DFT results

When Sr6Lu2Al4O15 (C2, monoclinic) is calculated with r2SCAN, the main component V_zz of the EFG tensor at Lu is -13.1 ×10²¹ V/m², the EFG asymmetry parameter η at the Lu site is 0.32, the modulus of the lutetium nuclear quadrupole coupling e²Qq/h is 1109 MHz and the highest zero-field quadrupole resonance frequency of the Lu nuclei is 235 MHz.
We ran r2SCAN on LiYHfS4 (Imma, orthorhombic) and found that its main component V_zz of the EFG tensor at Li is 0.014 ×10²¹ V/m², its EFG asymmetry parameter η at the Li site is 0.14, its modulus of the lithium nuclear quadrupole coupling e²Qq/h is 0.013 MHz, its highest zero-field quadrupole resonance frequency of the Li nuclei is 0.007 MHz, its main component V_zz of the EFG tensor at Y is 3.01 ×10²¹ V/m² and its EFG asymmetry parameter η at the Y site is 0.88.